First-principles data

Mg2STe in I-42d, (110) slab, 4.3 Å slab; TPSS (remark: doubtful: it includes the strain energy of another functional's geometry); surface energy 0.35 J/m²
TaW in P4/nmm; DFT-PBEsol; volume 16.6 Å³ per atom
Nb3Pd2Al3 in P-62m; HSE12s; calculated band gap 0.00 eV
Nb3Al2C in P4132, niobium-site tungsten (W_Nb), site fraction 1/12; DFT-r2SCAN; lattice constant a 7.070 Å; mean distance from the doped site to its 2 nearest neighbours 2.163 Å; change in volume per atom -0.905 %